| Compound | Space group | System | Functional | Remark | Result | experimental value |
|---|---|---|---|---|---|---|
| Al5GaP6 | P3m1, No. 156 | neutral V(Al) center (site 5 of 5), 36-atom cell, from the pure elements | DFT-PBE | doubtful: it includes the strain energy of another functional's geometry | E_f 4.88 eV | - |
| Cd3SSe2TeZn | Cm, No. 8 | - | DFT (LDA) | - | mean separation ⟨d⟩ between sulfur and its 4 closest neighbors 2.483 Å; mean separation ⟨d⟩ between tellurium and its 4 closest neighbors 2.690 Å | - |
| ordered GaTe0.5Se0.5 | R3m, No. 160 | two-dimensional structure, 1 layer | r2SCAN+D3(BJ) | doubtful | electron affinity 3.62 eV | - |
| rock-salt ScN | Fm-3m | (001) surface, 20.3 Å film | DFT-PBE | - | work function φ 3.59 eV | - |
| Mg2O5SiZn | Cmme, No. 67 | - | DFT-PBE | - | mean separation ⟨d⟩ between magnesium and its 5 closest neighbors 2.095 Å | - |
| HfN3Zr2 | P-3m1, No. 164 | (10-10) face, 5.6 Å film | WC | - | density of electronic states g(E) within roughly 0.2 eV on either side of the Fermi level 0.477 states/eV per atom | - |
| ordered In0.2Al0.8Sb | R3m, No. 160 | (11-20) face, 6.7 Å film | revPBE | doubtful: it includes the strain energy of another functional's geometry | surface energy γ 0.47 J m⁻² | - |
| ordered Hf0.5Ti0.5N | P4/mmm, No. 123 | (110) face, 8.8 Å film | RPBE | - | work function φ 2.07 eV | - |
| Sb2SeTe2 | R-3m, No. 166 | - | DFT (LDA) | - | average volume per atom 29.4 A^3/atom | - |
| Pt | - | (001) face, 11.7 Å film | CHGNet 0.3.0 (machine-learned potential) | - | surface energy γ 1.28 J m⁻² | Pt (Fm-3m): mean surface energy = 2.28 J/m² (polycrystal) |
| AsGa3Sb2 | P3m1, No. 156 | S(Sb) center (site 1 of 2), under +3% of biaxial strain in the (0001) plane ({111} on the underlying cubic axes), 1 in 8 | DFT (LDA) | doubtful | density of electronic states g(E) within roughly 0.4 eV on either side of the Fermi level 0.122 states/eV per atom | - |
| 4H-Ge | - | neutral Ge(i) center, 32-atom cell | DFT-HSE06 | doubtful: the moment doesn't fit the electron count, so bands are partly filled on this k-mesh | computed HOMO-LUMO energy gap ΔE_HL 0.000 eV; total magnetization of the cell 0.943 Bohr magnetons; max. atomic spin moment m_s 0.140 Bohr magnetons | - |
| Ga2Al4PAs5 | P3m1 | neutral As vacancy (site 2 of 5), 36-atom cell, from the pure elements | DFT-r2SCAN | doubtful: it includes the strain energy of another functional's geometry | E_f 3.83 eV | - |
| GeSi2 | Cm, No. 8 | neutral Si(Ge) center (site 3 of 3), 36-atom cell, Ge-rich | DFT-PBEsol | - | E_f -0.01 eV | - |
| ordered AlAs0.75P0.25 | P-43m, No. 215 | neutral V(P) center, 32-atom cell, from the pure elements | DFT-r2SCAN | - | E_f 5.02 eV | - |
| Ce2I2Te | R-3m, No. 166 | two-dimensional structure, 1 layer | PBE+D3(BJ) | - | energy of cleavage 0.27 J m⁻² | - |